[r²SCAN+rVV10] CsSb2 (C2/m): electron density of states mass = 0.79 m_e, effective density of conduction states at 300 K = 1.7e+19 per cm³, distance to the next conduction band = 0.34 eV, hole mass = 0.98 m_e, hole density of states mass = 1.2 m_e, effective density of valence states at 300 K = 3.3e+19 per cm³
[r2SCAN] SrZnOTe (P2_12_12_1, orthorhombic): electron density of states mass = 0.24 m_e, effective density of conduction states at 300 K = 2.9e+18 per cm³, distance to the next conduction band = 0.78 eV, hole mass = 1.7 m_e, hole density of states mass = 2.0 m_e, effective density of valence states at 300 K = 7.3e+19 per cm³
[r²SCAN+U] Sr2Co(SeO3)2Cl2 (P21/c): electron density of states mass = 21 m_e, effective density of conduction states at 300 K = 2.5e+21 per cm³, distance to the next conduction band of its spin = 0.00 eV, hole mass = 9.4 m_e, hole density of states mass = 11 m_e, effective density of valence states at 300 K = 8.7e+20 per cm³
[r²SCAN+U] CoPt3O6 (Cmmm, orthorhombic): electron density of states mass = 3.8 m_e, effective density of conduction states at 300 K = 1.9e+20 per cm³, distance to the next conduction band of its spin = 0.05 eV, hole mass = 0.82 m_e, hole density of states mass = 5.5 m_e, effective density of valence states at 300 K = 3.2e+20 per cm³
[r2SCAN] CsOH (cesium hydroxide) (Pnma, orthorhombic): electron density of states mass = 0.85 m_e, effective density of conduction states at 300 K = 2e+19 per cm³, distance to the next conduction band = 0.02 eV, hole mass = 4.1 m_e, hole density of states mass = 13 m_e, effective density of valence states at 300 K = 1.2e+21 per cm³
[r²SCAN+rVV10] TlErMgBr6 (P-31c, trigonal): electron density of states mass = 0.94 m_e, effective density of conduction states at 300 K = 2.3e+19 per cm³, distance to the next conduction band = 0.07 eV, hole mass = 0.87 m_e, hole density of states mass = 0.85 m_e, effective density of valence states at 300 K = 2e+19 per cm³
[r2SCAN] CrN (chromium nitride) (P6_3/mmc, hexagonal): electron density of states mass = 6.1 m_e, effective density of conduction states at 300 K = 3.8e+20 per cm³, distance to the next conduction band of its spin = 0.00 eV, hole mass = 2.7 m_e, hole density of states mass = 5.7 m_e, effective density of valence states at 300 K = 3.4e+20 per cm³
[r2SCAN] SrCuScS3 (Cmcm, orthorhombic): electron density of states mass = 0.87 m_e, effective density of conduction states at 300 K = 2e+19 per cm³, distance to the next conduction band = 0.23 eV, hole mass = 0.83 m_e, hole density of states mass = 0.98 m_e, effective density of valence states at 300 K = 2.4e+19 per cm³